The band of the Si-O stretch of OH bonded to Si and Sn (one mode per cell) at the reacting site before the step Sn-O-H* + HfCl4 → Sn-O-HfCl3* + HCl (earlier: SnCl4 binds at O-H and loses Cl as HCl, then H2O replaces the grafted group's Cl with OH, releasing HCl (three times)) on (101)-oriented alpha-cristobalite SiO2 with 4.9 Q3 Si-OH surface sites per nm² (1.6 nm² cell) was studied in r2SCAN+rVV10 (remark: such values missed their lab check in r2SCAN+rVV10), where its harmonic frequency equals 828 cm⁻¹.
the Al(CH3)-covered Al/Cu-terminated θ-CuAl2(101) surface (1.41 nm² cell) was studied in r2SCAN+rVV10//rev-vdW-DF2 (remark: not checked against measurements), where its mean reaction energy per adsorbate for forming the adlayer from Al(s), CH4(g) and H2(g), at 0.7 nm⁻² equals 0.13 eV, its mean reaction energy per adsorbate for forming the adlayer from Al(s), CH4(g) and H2(g), at 4.3 nm⁻² equals 0.11 eV, its mean reaction energy per adsorbate for forming the adlayer from Al(s), CH4(g) and H2(g), at 5.7 nm⁻² equals 0.10 eV, its mean reaction energy per adsorbate for forming the adlayer from Al(s), CH4(g) and H2(g), at 7.1 nm⁻² equals 0.08 eV, its mean reaction energy per adsorbate for forming the adlayer from Al(s), CH4(g) and H2(g), at 8.5 nm⁻² equals 0.16 eV and its mean reaction energy per adsorbate for forming the adlayer from Al(s), CH4(g) and H2(g), at 9.9 nm⁻² equals 0.28 eV.
Within HSE06, a complex of carbon on the nitrogen site and magnesium on the aluminum site in AlN (charge +1, spin 1/2, about C1 symmetry, nucleus: Al with 3 N at 1.85 to 1.90 Å and 1 C at 2.25 Å, 2.25 Å from the atom with the most spin) (remark: this charge is never the stable one; the isotropic part lacks core polarization) is found to have a ²⁷Al Fermi contact coupling A_iso of 26.8 MHz and an axial part b of the aluminum-27 hyperfine interaction (A∥ = A_iso + 2b) of 6.78 MHz.
Within r²SCAN, a complex of gallium on the silicon site and oxygen on the carbon site in 4H-SiC (in its lowest form at each charge) (remark: not checked against measurements) is found to have a lowest principal elastic dipole moment at charge +1 and EF = Ev (positive sign: defect expands the lattice) of 1.1 eV, an intermediate principal value of the elastic dipole tensor (positive = expansive) for charge state +1, Fermi level at the VBM of 4.5 eV and a largest principal value of the elastic dipole tensor in charge state +1 with the Fermi level at the VBM (positive for lattice expansion) of 4.5 eV.
Within LC-ωPBE-D3(BJ)/SMD//B3LYP-D4, the GeF3-NH2 + OH⁻ reaction in water (Ge–N cleavage, cluster model of an oxidized Ge nitride surface) (3 further explicit waters, etchant at 1 mol/L, associative path) (remark: this method missed its lab check; the change with temperature is unreliable) is found to have a log₁₀(k_TST/s⁻¹) per bond (80 °C, [etchant] = 1 M) of 5.0.
Within r2SCAN molecular dynamics, the recoil ejection of TiO from the surface of bare TiN(100) modified by 2:1 O-for-N replacement (8.4/nm²) (kick along the outward normal to the group TiO as a whole with ligands that it shared with its neighbours, which has 3 Ti-O and 1 O-Ti bonds to the surface and whose Ti lies 0.61 Å below the highest atom, 0.71 nm² cell at 0 K, one trajectory after a recoil of 13.89 eV) is found to have a peak force opposing TiO ejection of 4.97 eV/Å, a Δz(TiO) at peak force of 0.440 Å, a polar emission angle of TiO on clearing the surface of 18 degrees, a parallel kinetic energy E∥ of TiO on clearing the surface of 0.03 eV, a KE_rot + KE_vib of TiO as it clears the surface of 0.14 eV and a total kinetic energy of the slab atoms at the moment the TiO comes clear of 1.73 eV.
Within PBEsol on HSE06 geometries, Ag on Si's site in β-Si3N4 (P63/m) (charge 0, spin 3/2, about Cs symmetry, nucleus: N with 2 Si at 1.71 Å and 1 Ag at 2.05 Å, 3.07 Å from the atom with the most spin) is found to have a ¹⁴N isotropic hyperfine coupling constant of 12.1 MHz, a ¹⁴N dipolar HFCC A_dip (A∥ = A_iso + 2A_dip) of 4.74 MHz, a ¹⁴N nuclear quadrupole coupling constant of 1.89 MHz and an atomic spin population (Voronoi partitioning) of 0.429 electrons.
Within HSE06, a complex of oxygen on the nitrogen site and a missing nitrogen atom in BN (F-43m) (charge +1, spin 1/2, about Cs symmetry, nucleus: B with 3 N at 1.51 to 1.52 Å, 2.49 Å from the atom with the most spin, mean of 2 alike) (remark: this charge is never the stable one; in a test radical the isotropic part was over 25% off the all-electron value) is found to have an a_iso(¹¹B) of 33.9 MHz and a ¹¹B anisotropic hyperfine constant b (A∥ = a + 2b) of 7.59 MHz.
Within optB88-vdW//rev-vdW-DF2, the reaction Al(C2H5)* → Al* + C2H5* on Al/Cu-terminated η2-CuAl(001) (axes b < c < a) (remark: the same calculation in rev-vdW-DF2 missed its lab check) is found to have an Ea from the adsorbed reactant of 0.32 eV.
Within HSE06, a complex of lutetium on the hafnium site and lutetium on the hafnium site in monoclinic HfO2 (P2_1/c) (charge -1, spin 1/2, about C1 symmetry, nucleus: O with 1 Hf at 2.10 Å and 2 Lu at 2.23 to 2.30 Å, with the most spin) (remark: this charge is never the stable one) is found to have a Fermi contact hyperfine coupling a_iso of ¹⁷O of -42.6 MHz, an electron–nuclear dipolar coupling constant T for ¹⁷O (A∥ = A_iso + 2T) of -122 MHz, a quadrupolar coupling constant χ of oxygen-17 of -15.1 MHz, a nuclear quadrupole coupling asymmetry η of 0.18, an atomic spin population (Voronoi partitioning) of 0.832 electrons and a l = 0 projected spin population in the atom's PAW sphere of 0.011 electrons.
the gas-phase protolysis MnCp2 + CH3C(O)OH → Mn(CH3C(O)O)Cp + CpH was studied in PW6B95-D3(BJ)//ωB97X-D3(BJ) (remark: the same calculation in ωB97M-V missed its lab check on transition metals' reaction enthalpies; a ground state's spin is unsure), where its ΔH_rxn at 298 K equals -28.2 kJ mol⁻¹.
Within HSE06 on r2SCAN geometries, an O atom (bonded to 3 Ga; 2.79 Å from the defect) at interstitial H (charge -1; as a hydroxyl; nearest metals Ga at 2.4 Å, Ga at 2.6 Å, Ga at 2.8 Å, Ga at 2.8 Å and Ga at 2.9 Å) in amorphous Ga2O3 (remark: such values missed their lab check; a learned potential made the glass; metals trap two of the electrons) is found to have a ¹⁷O quadrupole coupling constant (C_Q) of 6.42 MHz.
Within r2SCAN+rVV10, rutile TiO2 codoped with 1 Mg_Ti and 1 W_Ti per 16 f.u. (lowest arrangement found, stress-free, space group Fmm2) (remark: not checked against measurements) is found to have a maximum displacement of oxygen atoms from their ideal sites of 0.13 Å.
Within harmonic transition-state theory on rev-vdW-DF2, the reaction Al(Me-amd)Cl* → AlCl* + Me-amd* on Al-terminated NiAl(100) (Me-amd: N,N'-dimethylacetamidinate) (remark: this method missed its lab check on barriers) is found to have a lg(k_fwd/s⁻¹) at 200 °C of 6.6, a lg(k_fwd/s⁻¹) at 300 °C of 7.9 and a lg(k_fwd/s⁻¹) at 400 °C of 8.8.
Within DLPNO-CCSD(T)/CBS//B3LYP-D4 plus ωB97M-V/SMD solvation, the aqueous cleavage of the Si-F bond of Si(OH)3-F by water (helped by F⁻) (3 further explicit waters, etchant at 1 mol/L, associative path) (remark: this method missed its lab check) is found to have a product-complex free energy at 25 °C, referenced to the free reactants of 13.6 kJ mol⁻¹.
An In atom (bonded to 5 O at 2.07 to 2.25 Å) in a-InGaO (In:Ga = 3:1) (defect-free, quenched sample 7) was studied in r²SCAN (remark: such values missed their lab check, which had only other elements; a learned potential made the glass; the sign means little, as η is near 1), where its ¹¹⁵In quadrupole coupling C_Q (eQV_zz/h) equals 195 MHz and its asymmetry parameter of the nuclear quadrupole interaction equals 0.98.
Within LAK on r2SCAN geometries, an H atom (neighbours Ga at 1.55 Å (which has 3 O); nearest O at 2.37 and 2.57 Å) at interstitial H (charge -1; as H on metal; nearest metals Ga at 1.5 Å, Ga at 2.5 Å, Ga at 2.8 Å, Ga at 3.0 Å and Ga at 3.1 Å) in a-GaZnO (Ga:Zn = 2:1) (remark: such values missed their lab check, which had only other elements; a learned potential made the glass; usually not the lowest form at this charge) is found to have a quadrupolar coupling C_Q(²H) of 0.084 MHz and an asymmetry parameter of the nuclear quadrupole interaction of 0.05.
A surface Co atom (bonded to 9 Co, and to Ga of the adsorbate; 0.2 Å above the adsorbate-free surface's top heavy atom; one of 3 alike) beside intact adsorbed GaEt3 on bare Co(0001) (coverage 1.19 per nm²) was studied in r2SCAN ΔSCF on r2SCAN+rVV10 geometries (remark: its lab check passed, but had no case like this; at best metastable, as a reacted form is lower; about the mean of a spin-split line), where its ΔBE(Co 2p3/2) vs. the substrate peak equals -0.12 eV, its Co 2p3/2 XPS shift due to initial-state effects, measured from the substrate's own peak equals -0.17 eV and its final-state term of ΔEB(Co 2p3/2) relative to the substrate peak equals 0.05 eV.
Within PW6B95-D3(BJ)//ωB97X-D3(BJ), the protolytic elimination of HCl from SnHCl3 + H2 to form SnH2Cl2 in the gas phase is found to have a ΔH_rxn at 298 K of 68.9 kJ mol⁻¹.
Ge randomly substituted for Al in Al3Sc (Pm-3m) (12.0 per 100 lattice sites, or 16% of the Al sites, atoms at rest, averaged over directions) was studied in r2SCAN + Kubo-Greenwood on PBEsol geometries, where its electrical resistivity in the T → 0 limit equals 24.3 uOhm cm and its ρ_res/c (c = defect concentration) equals 2.0 μΩ cm per % of sites.
Within ωB97M-V/SMD//B3LYP-D4 with no outer waters, [Mn(H3SiO4)2(H2O)4]⁰(aq) (octahedral, sextet, ligand bound by 2 O, protonated at O ×6; ligand, in any protonation state: silicate) is found to have an E(HOMO) of -8.648 eV, an E_LUMO (possibly a diffuse state) of 0.414 eV, a solvation free energy (continuum model) of -254.1 kJ mol⁻¹ and a magnitude of the dipole moment of 18.65 D.
The band of the symmetric Al-O stretch of O bonded to three Al (mixed with the rock of CH3 bonded to Al; one mode per cell) at the reacting site after the step O-SiMe3* + AlMe3 → O-AlMe2* + SiMe4 (earlier: SiMe3(NMe2) binds at O-H and loses NMe2 as HNMe2) on hydroxylated alpha-Al2O3 (0001) carrying 15.3 × 10¹⁴ bridging OH/cm² (1.4 nm² cell) was studied in r2SCAN+rVV10 (remark: such values missed their lab check in r2SCAN+rVV10; the product may have lower forms; less sure, as it couples to atoms that were held), where its harmonic frequency equals 618 cm⁻¹.
Within r2SCAN+rVV10, a shorted capacitor of polar (Pca21) HfO2 (111) between Ru(0001) electrodes (6 cation planes thick, hcp Ru strained to fit the film, abrupt single-domain model, polarization counted from cubic fluorite, with 1/2 O added for each outermost cation at its top interface, polarized toward the top interface) (remark: not checked against measurements) is found to have a P⊥ (E = 0, mid-film structure, vs. cubic fluorite) of 38.5 μC/cm², an electric displacement field (D) at the film midplane of 40.2 μC/cm², an out-of-plane lattice strain in the center of the film relative to bulk under the same in-plane strain of -0.1 % and a mean out-of-plane polar shift between the cation and anion sublattices in the bulk of 0.17 Å.
Within HSE06, potassium on the gallium site in ordered Ga0.125Al0.875N (Cm) (an ordered alloy, with the pure elements as reservoirs) (remark: not checked against measurements) is found to have an energy of formation for net charge -2 with the electron chemical potential at the VBM of 11.96 eV.
Within optB88-vdW//rev-vdW-DF2, CH3CH(CH3)OH adsorbed on Mo(110) precovered with 4.5 N(CH3)2 per nm² (1.12 nm² cell) (remark: the same calculation in rev-vdW-DF2 missed its lab check on clean surfaces) is found to have an adsorption energy (negative values indicate binding) of -0.46 eV.
gaseous OsBr3 (name: osmium tribromide) was studied in binary-encounter-Bethe (BEB) theory on G0W0 levels//ωB97X-D3(BJ) (remark: not checked against measurements), where its maximum total electron ionization cross section σ_max equals 18.8 Å² and its electron energy at which the ionization cross section peaks equals 63 eV.
Within harmonic transition-state theory on optB88-vdW//rev-vdW-DF2, Rh(CH2CHCH2)(CO)2* → Rh(CH2CHCH)(CO)2* + H* on Si-terminated RhSi(011) (MnP type, b < a < c) with 20.2 Rh nm⁻² preadsorbed (1.58 nm² cell) (remark: the same calculation in rev-vdW-DF2 missed its lab check on clean surfaces' barriers; the barrier may be too high, as the path starts above the reactants' lowest state; may be too fast, as any rise to the separated fragments isn't counted) is found to have a reactive sticking coefficient at 300 °C (log10) of 0.0.
Within r²SCAN, an In atom (bonded to 5 O; 3.95 Å from the defect) at an O vacancy holding two H (charge 0; as two H on metals; the missing O was bonded to 1 In, 1 Ga and 1 Zn; nearest metals Ga at 1.7 Å, Zn at 2.1 Å, In at 2.2 Å, Zn at 3.4 Å and Ga at 3.5 Å) in amorphous indium gallium zinc oxide with an atomic ratio of In:Ga:Zn = 2:1:2 (remark: not checked against measurements; a learned potential made the glass; with the core hole its sign may differ) is found to have an initial-state ΔBE(In 1s) vs. the In mean in the defect-free film of -0.18 eV and an initial-state In 1s core-level binding energy shift relative to the same atom in the defect-free structure of -0.03 eV.
A Zn atom (bonded to 4 O at 1.95 to 2.00 Å) (the lower in coupling of 2 such) in amorphous In-Zn oxide (In:Zn = 1:1) (defect-free, quenched sample 7) was studied in HSE06 on r2SCAN geometries (remark: such values missed their lab check; a learned potential made the glass), where its ⁶⁷Zn quadrupolar coupling constant C_Q equals -9.2 MHz.
Interstitial carbon in GaAs (net spin 2 μB at charge 0 and 1 μB at charge -1) was studied in DD-r2SCAN (remark: the spin is unsure), where its generalised configuration coordinate offset ΔQ between the 0 and -1 charge states equals 6.25 amu^½ Å and its peak atomic displacement for the 0/-1 charge-state pair equals 0.63 Å.
A complex of tungsten on the hafnium site and a missing zirconium atom in ordered Hf0.5Zr0.5O2 (Pc) (polar orthorhombic phase, Hf and Zr in alternate (001) planes, charge -3, spin 1/2, about C1 symmetry, nucleus: Zr with 7 O at 2.04 to 2.25 Å, 3.47 Å from the atom with the most spin) was studied in DD-PBE0 on HSE06 geometries, where its atomic spin population (Voronoi partitioning) equals 0.004 electrons.
A complex of fluorine on the oxygen site and nitrogen on the oxygen site in cubic Y2O3 (charge 0, atom: Y with 1 N at 2.20 Å, 4 O at 2.20 to 2.38 Å and 1 F at 2.52 Å, 2.2 Å from the defect) was studied in r²SCAN, where its ground-state partial charge on yttrium from Bader analysis equals 2.15 e and its change in Y Bader charge relative to the perfect crystal equals -0.05 e.